KNiGa₂(PO₄)₃·2H₂O in C2/c (at a temperature of 300 K) was studied in r2SCAN+U, where its 50% quantile of the κL-weighted phonon frequency distribution for a 100 nm grain size equals 59 1/cm and its 90% quantile of the κL-weighted phonon frequency distribution for a 100 nm grain size equals 250 1/cm.

BaSiSr in Pnma (at a temperature of 600 K) was studied in r2SCAN, where its 50% quantile of the κL-weighted phonon frequency distribution for a 100 nm grain size equals 37 1/cm and its 90% quantile of the κL-weighted phonon frequency distribution for a 100 nm grain size equals 119 1/cm.

Br₆FeIr in P3̄1c (at a temperature of 300 K) was studied in r2SCAN+U+rVV10, where its 50% quantile of the κL-weighted phonon frequency distribution for a 100 nm grain size equals 40 1/cm and its 90% quantile of the κL-weighted phonon frequency distribution for a 100 nm grain size equals 82 1/cm.

Cl₆NiRb₂ in Fm3̄m (at a temperature of 300 K) was studied in r2SCAN+U+rVV10, where its 50% quantile of the κL-weighted phonon frequency distribution for a 100 nm grain size equals 43 1/cm and its 90% quantile of the κL-weighted phonon frequency distribution for a 100 nm grain size equals 73 1/cm.

BCaO₄Y in Pnma (at a temperature of 300 K) was studied in r2SCAN, where its 50% quantile of the κL-weighted phonon frequency distribution for a 100 nm grain size equals 99 1/cm and its 90% quantile of the κL-weighted phonon frequency distribution for a 100 nm grain size equals 254 1/cm.

NiO₆RuSb in P3̄1c (at a temperature of 300 K) was studied in r2SCAN+U, where its 50% quantile of the κL-weighted phonon frequency distribution for a 100 nm grain size equals 98 1/cm and its 90% quantile of the κL-weighted phonon frequency distribution for a 100 nm grain size equals 254 1/cm.

HoO₂Rb in R3̄m (at a temperature of 300 K) was studied in r2SCAN, where its 50% quantile of the κL-weighted phonon frequency distribution for a 100 nm grain size equals 94 1/cm and its 90% quantile of the κL-weighted phonon frequency distribution for a 100 nm grain size equals 174 1/cm.

MoFeGe in F-43m (at 300 K) was studied in r2SCAN, where its 50% quantile of the κL-weighted phonon frequency distribution for a 100 nm grain size equals 151 1/cm and its 90% quantile of the κL-weighted phonon frequency distribution for a 100 nm grain size equals 233 1/cm.

Within r2SCAN, BiLuO₂ in R3̄m (at a temperature of 600 K) is found to have a 50% quantile of the κL-weighted phonon frequency distribution for a 100 nm grain size of 78 1/cm and a 90% quantile of the κL-weighted phonon frequency distribution for a 100 nm grain size of 308 1/cm.

ClInO₃Te in P2₁/c (at a temperature of 600 K) was studied in r2SCAN+rVV10, where its 50% quantile of the κL-weighted phonon frequency distribution for a 100 nm grain size equals 47 1/cm and its 90% quantile of the κL-weighted phonon frequency distribution for a 100 nm grain size equals 184 1/cm.

BaFe₂O₈P₂ in P1 (at a temperature of 300 K) was studied in r2SCAN+U, where its 50% quantile of the κL-weighted phonon frequency distribution for a 100 nm grain size equals 81 1/cm and its 90% quantile of the κL-weighted phonon frequency distribution for a 100 nm grain size equals 278 1/cm.

Within r2SCAN, Sr4PtO6 in R-3c (at 300 K) is found to have a 50% quantile of the κL-weighted phonon frequency distribution for a 100 nm grain size of 74 1/cm and a 90% quantile of the κL-weighted phonon frequency distribution for a 100 nm grain size of 181 1/cm.

Within r2SCAN+U, F₅Fe₆O₇ in C2 (at a temperature of 300 K) is found to have a 50% quantile of the κL-weighted phonon frequency distribution for a 100 nm grain size of 95 1/cm and a 90% quantile of the κL-weighted phonon frequency distribution for a 100 nm grain size of 251 1/cm.

Ba₄NaO₁₂Sb₃ in Im3̄m (at a temperature of 600 K) was studied in r2SCAN, where its 50% quantile of the κL-weighted phonon frequency distribution for a 100 nm grain size equals 63 1/cm and its 90% quantile of the κL-weighted phonon frequency distribution for a 100 nm grain size equals 273 1/cm.

Within r2SCAN, Al₂N₂O₃SiSr in P2₁2₁2₁ (at a temperature of 600 K) is found to have a 50% quantile of the κL-weighted phonon frequency distribution for a 100 nm grain size of 146 1/cm and a 90% quantile of the κL-weighted phonon frequency distribution for a 100 nm grain size of 584 1/cm.

ordered Sr₀.₅Ca₀.₅CO₃ in Pmc2₁ (at a temperature of 300 K) was studied in r2SCAN, where its 50% quantile of the κL-weighted phonon frequency distribution for a 100 nm grain size equals 67 1/cm and its 90% quantile of the κL-weighted phonon frequency distribution for a 100 nm grain size equals 223 1/cm.

Within r2SCAN, CrInMnS₄ in Imma (at a temperature of 300 K) is found to have a 50% quantile of the κL-weighted phonon frequency distribution for a 100 nm grain size of 62 1/cm and a 90% quantile of the κL-weighted phonon frequency distribution for a 100 nm grain size of 203 1/cm.

FeMnO₁₂P₃Ti in R3c (at a temperature of 600 K) was studied in r2SCAN+U, where its 50% quantile of the κL-weighted phonon frequency distribution for a 100 nm grain size equals 72 1/cm and its 90% quantile of the κL-weighted phonon frequency distribution for a 100 nm grain size equals 364 1/cm.

Within r2SCAN+rVV10, ordered Bi₂Te₁.₅Se₁.₅ in R3m (at a temperature of 300 K) is found to have a 50% quantile of the κL-weighted phonon frequency distribution for a 100 nm grain size of 28 1/cm and a 90% quantile of the κL-weighted phonon frequency distribution for a 100 nm grain size of 104 1/cm.

Ba3Se2S in C2/c (at 300 K) was studied in r2SCAN+rVV10, where its 50% quantile of the κL-weighted phonon frequency distribution for a 100 nm grain size equals 54 1/cm and its 90% quantile of the κL-weighted phonon frequency distribution for a 100 nm grain size equals 94 1/cm.

cubic BaSnO3 in Pm-3m (at 300 K) was studied in r2SCAN, where its 50% quantile of the κL-weighted phonon frequency distribution for a 100 nm grain size equals 140 1/cm and its 90% quantile of the κL-weighted phonon frequency distribution for a 100 nm grain size equals 294 1/cm.

Within r2SCAN+U, perovskite CrDyO₃ (at a temperature of 300 K) is found to have a 50% quantile of the κL-weighted phonon frequency distribution for a 100 nm grain size of 79 1/cm and a 90% quantile of the κL-weighted phonon frequency distribution for a 100 nm grain size of 297 1/cm.

Hf₂MnSe₆Tl₂ in C2/m (at a temperature of 300 K) was studied in r2SCAN+rVV10, where its 50% quantile of the κL-weighted phonon frequency distribution for a 100 nm grain size equals 29 1/cm and its 90% quantile of the κL-weighted phonon frequency distribution for a 100 nm grain size equals 150 1/cm.

RuBi4I2 in I4/m (at 600 K) was studied in r2SCAN+rVV10, where its 50% quantile of the κL-weighted phonon frequency distribution for a 100 nm grain size equals 22 1/cm and its 90% quantile of the κL-weighted phonon frequency distribution for a 100 nm grain size equals 189 1/cm.